DFT results

ReOs3Si3As (R3) by r2SCAN+rVV10 -> formation enthalpy -0.18 eV atom⁻¹